Simulation summary

Task: estimate the DFT-r2SCAN result for orthorhombic IrMn [Cmmm] (remark: not the ground state).
Answer: ρ_calc 14.27 g/cm³, mean nearest-neighbour distance 2.594 Å, lattice parameter a 2.916 Å, unit cell dimension b 4.598 Å, lattice parameter c 4.290 Å and Mn-site bond length averaged over the 10 nearest neighbours 2.710 Å

Q: What does MACE-MPA-0 (machine-learned potential) give for tetragonal Pt₂CoCu₉ [P4/mmm]?
A: The V/N is 12.6 Å³ per atom.

Task: estimate the r²SCAN+rVV10 result for AuGaTe2 [P-3m1].
Answer: V/N 24.5 Å³ per atom

Q: What does DFT-PBE give for rhombohedral Li₁₆Ta₂N₈O [R3̄]?
A: The theoretical band-gap energy is 3.41 eV.

Task: estimate the DFT-r2SCAN result for Sr2Hf2O5Te [I422].
Answer: V/N 16.7 Å³ per atom

Task: estimate the DFT-r2SCAN result for cinnabar (HgS) (-2% biaxial strain in the (0001) plane).
Answer: conduction-band effective mass 0.52 m_e
Experimentally, unstrained HgS (zinc blende, F-43m) has an electron mass of 0.05 m_e.

Q: What does DFT (LDA) give for rhombohedral ZnGeSe₂ [R3̄m]?
A: The elastic constant C13 is 56.27 GPa, the elastic constant C33 is 115.7 GPa, the elastic constant C44 is 38.01 GPa, the Poisson's ratio νH in the Hill approximation is 0.302, the isotropic aggregate VP is 4.439 km/s and the polycrystalline shear wave velocity is 2.366 km/s.

Task: estimate the DFT-r2SCAN result for TiNb2TaC4 [P2/m] (+2.4% uniaxial strain along [010]).
Answer: lattice parameter a 5.410 Å, unit cell dimension b 3.215 Å, lattice parameter c 5.421 Å, ρ_calc 8.653 g/cm³, mean nearest-neighbour distance 2.205 Å and shortest bond length from Ti to its first coordination sphere 2.190 Å